First-principles data

| compound | symmetry | case | method | remark | isotropic ⁹¹Zr hyperfine coupling a [MHz] |
|---|---|---|---|---|---|
| monoclinic ZrO2 | P21/c | Ti on Zr's site next to interstitial O, charge -1, spin 1/2, about C1 symmetry, nucleus: Zr with 8 O at 2.07 to 2.36 Å, 2.2 Å from the atom with the most spin | DD-PBE0 on HSE06 geometries | this charge is never the stable one; the isotropic part is numerically unsure by about 3 MHz; the isotropic part lacks core polarization | 11.2 |